| compound | case | theory | remark | result |
|---|---|---|---|---|
| gaseous MoCpH(CO)3⁺ | doublet, cation of: tricarbonyl(cyclopentadienyl)hydridomolybdenum | ωB97X-D3(BJ) | - | Hirshfeld charge on the Mo atom 0.43 e; Hirshfeld charge on the cyclopentadienyl ligand 0.31 e; Hirshfeld charge on the lone H on the central Mo -0.06 e; least positive Hirshfeld charge on one carbonyl ligand 0.09 e; most positive Hirshfeld charge on one carbonyl ligand 0.11 e; Hirshfeld spin population on the Mo atom 0.70 |
| In substituting for one Si atom in the outermost atomic layer of Si-terminated IrSi(011) | axes b < a < c | rev-vdW-DF2 | this method missed its lab check on pure metals | substitution energy (In taken from gaseous InH3 minus 3/2 H2, Si returned to solid Si) -1.49 eV |